DFT results

In4SSeTe4 in Cm by LDA → density of states within about 0.4 eV of the Fermi level 0.264 states/eV per atom